DFT results

Within PBEsol, the band of the Si-O stretch of OH bonded to Si (mixed with the bend of OH bonded to Si; the lower in wavenumber of 2 such; one mode per cell) at the reacting site after the step O-H* + MoCl5 → O-MoCl4* + HCl on (101) surface of α-cristobalite SiO2 with 4.9 Q³ silanols/nm² (1.6 nm² cell) (remark: such values missed their lab check in r2SCAN+rVV10; the product may have lower forms) is found to have a harmonic wavenumber of 908 cm-1.
The band of the antisymmetric deformation of CH3 bonded to C (6 modes per cell) at the reacting site after the step O-H* + Si(OEt)4 → O-Si(OEt)3* + EtOH on amorphous InGaZnO4 slab bearing 6.9 OH per square nanometer of surface (1.2 nm² cell) was studied in PBEsol (remark: such values missed their lab check in r2SCAN+rVV10; one small patch, and a learned potential made the glass; the product may have lower forms), where its harmonic wavenumber (intensity-weighted mean) equals 1411 cm-1.
Within r2SCAN, S on C's site next to Si on C's site in 4H-SiC (P63mc) (4H polytype, charge +2, C1 symmetry, local vibrational mode: the highest of 3, in a phonon gap) (remark: its lab check passed, but had no case like this) is found to have a harmonic wavenumber of 692 cm-1 and a harmonic wavenumber (³⁰Si in place of ²⁸Si at the defect's Si) of 681 cm-1.
Within r2SCAN+rVV10, the band of the symmetric C-H stretch of CH3 bonded to N (mixed with the C-H stretch of CH3 bonded to N; 2 modes per cell) at the reacting site after the step N-H* + Mo(NtBu)2(NMe2)2 → N-Mo(NtBu)2(NMe2)* + HNMe2 on β-Si3N4(0001) with NH2 and NH coverages of 6.0 and 6.0 nm⁻² (1.5 nm² cell) (remark: such values missed their lab check in r2SCAN+rVV10; the product may have lower forms) is found to have a harmonic wavenumber (intensity-weighted mean) of 2931 cm-1, an anharmonic wavenumber (Morse estimate) of 2792 cm-1 and a harmonic wavenumber with D in place of H of 2109 cm-1.
Within r2SCAN+rVV10, a gain peak (mostly the C-H stretch of CH bonded to two C and Hf) in the infrared difference spectrum (after less before, reacting groups only, field normal to the surface, 20 cm-1 line width) of the step Si-H* + Hf(MeCp)2Me(OMe) → Si-Hf(MeCp)2(OMe)* + CH4 on H-terminated Si(100)-(2×1) (one H per dimer atom) (1.2 nm² cell) (remark: the product may have lower forms) is found to have a harmonic wavenumber of 3205 cm-1.
A gain peak (mostly the wag of CH2 bonded to two C) in the infrared difference spectrum (after less before, reacting groups only, field normal to the surface, 20 cm-1 line width) of the step O-H* + Ru(EtCp)(dmpd) → O-Ru(EtCp)* + Hdmpd (dmpd = 2,4-dimethylpentadienyl) on hydroxylated monoclinic HfO2(-111), with 2.3 terminal OH and 2.3 bridging OH per nm² (1.3 nm² cell) was studied in r2SCAN+rVV10 (remark: such values missed their lab check in r2SCAN+rVV10; the product may have lower forms), where its harmonic wavenumber equals 1337 cm-1.
A Zn dopant on an Al site adjacent to a C dopant on an Al site (Zn_Al–C_Al) in corundum (aluminum oxide) (charge +1, C1 symmetry, local vibrational mode: the highest of 3, mainly a stretch of O-C) was studied in PBEsol at r2SCAN's lattice (remark: its lab check passed, but had no case like this), where its harmonic wavenumber equals 1435 cm-1.
Within r2SCAN, Fe on Ga's site next to S on N's site in wurtzite GaN (P63mc) (charge 0, Cs symmetry, local vibrational mode: the 3rd highest of 3, in a phonon gap) (remark: its lab check passed, but had no case like this) is found to have a harmonic wavenumber of 399 cm-1 and a harmonic wavenumber (³⁴S in place of ³²S at the defect's S) of 391 cm-1.
Within r2SCAN+rVV10, the band of the C-C stretch of CH bonded to two C and Ru (mixed with the C-C stretch of CH bonded to two C; the lower in wavenumber of 2 such; one mode per cell) at the reacting site before the step C5H5* + H* → CpH (earlier: CpH dissociates at a bond to H) on pristine Ru(0001) slab (1.0 nm² cell) (remark: such values missed their lab check in r2SCAN+rVV10) is found to have a harmonic wavenumber of 1012 cm-1 and a harmonic wavenumber with D in place of H of 968 cm-1.
The band of the skeletal bend at N bonded to two C and two Cu (mixed with the symmetric Cu-N stretch of N bonded to two C and two Cu; rock of CH3 bonded to N; one mode per cell) at the reacting site after the step SiMe3(NMe2) → SiMe3* + NMe2* on pristine Cu(110) slab (1.1 nm² cell) was studied in rev-vdW-DF2 (remark: such values missed their lab check in r2SCAN+rVV10; the product may have lower forms), where its harmonic wavenumber equals 475 cm-1.
Within PBEsol, a H interstitial defect adjacent to substitutional S (H_i–S_Ge) in Ge (germanium) (at the measured lattice, charge +1, C3v symmetry, local vibrational mode: the 2nd highest of 3, a bend or wag of H across its bond to Ge, 2-fold degenerate) (remark: the cell may be too small) is found to have a harmonic wavenumber (64-site cell, one k-point) of 523 cm-1.
Within PBEsol, the band of the in-plane vibration of H bonded to three Mo (mixed with the up-and-down vibration of H bonded to three Mo; the higher in wavenumber of 2 such; one mode per cell) at the reacting site after the step H2S → SH* + H* (H2S dissociates at a bond to H) on θ_O = 0.5 ML on Mo(110), threefold hollow sites, (2×1) (1.1 nm² cell) (remark: such values missed their lab check in r2SCAN+rVV10; the product may have lower forms) is found to have a harmonic wavenumber of 843 cm-1.
Within r2SCAN+rVV10, a loss peak (mostly the N-H stretch of weakly hydrogen-bonded NH bonded to three Al) in the infrared difference spectrum (after less before, reacting groups only, field normal to the surface, 20 cm-1 line width) of the step N-H* + N-Hf(NH2)3* → (N)2Hf(NH2)2* + NH3 (earlier: HfCl4 binds at N-H and loses Cl as HCl, then NH3 replaces the grafted group's Cl with NH2, releasing HCl (three times)) on AlN(10-10) fully covered with Al–NH2 and N–H groups (one adsorbate per top-layer Al or N) (0.9 nm² cell) (remark: the product may have lower forms) is found to have a harmonic wavenumber of 3377 cm-1.
The band of the bend of CH bonded to two C, Ir and Pt (the 3rd highest in wavenumber of 4 such; one mode per cell) at the reacting site after the step Pt(MeCp)Me3 → C9H15Pt* + H* (Pt(MeCp)Me3 dissociates at a C-H bond of the ring's methyl) on Ir(111) covered by a quarter monolayer of fcc-hollow O in a (2×2) structure (1.0 nm² cell) was studied in rev-vdW-DF2 (remark: such values missed their lab check in r2SCAN+rVV10; the product may have lower forms), where its harmonic wavenumber equals 898 cm-1.
Within RPBE at r2SCAN's lattice, substitutional N adjacent to substitutional Ge (N_C–Ge_C) in diamond (carbon) (charge -1, Cs symmetry, local vibrational mode: the only one) is found to have a harmonic wavenumber of 1450 cm-1.